Crystal; Symmetry; System; Theory; Remark; Result
ordered AlP0.5As0.5; Pmn21, No. 31; -; PBEsol; doubtful; electron effective mass m* 0.31 m_0
Pt3S3Se2Te; -; nanosheet; PET-OMAD-S (machine-learned potential); -; E_f -0.34 eV per atom
ordered Ge0.5Si0.5O2; C2221, No. 20; -; SevenNet-l3i5 (machine-learned potential); -; volume per atom 15.4 Å3/atom
AlAsGa2Sb2; P3m1, No. 156; Cd on the Al site (Cd_{Al}), 1/4 substitution; r²SCAN; -; substitution energy 0.99 eV